Computed values

Within r²SCAN, an O atom (bonded to 2 Ga and 1 Zn; 3.06 Å from the defect) at an O vacancy (charge +2; the missing O was bonded to 2 Ga and 1 Zn; nearest metals Zn at 2.8 Å, Ga at 3.0 Å, Ga at 3.1 Å, Ga at 3.1 Å and Zn at 3.1 Å) in low-density amorphous InGaZnO4 (5.24 g/cm³) (remark: such values missed their lab check; a learned potential made the glass; includes a lasting rearrangement of the glass) is found to have a quadrupole coupling C_Q of ¹⁷O of 5.77 MHz and a field-gradient asymmetry η of 0.32.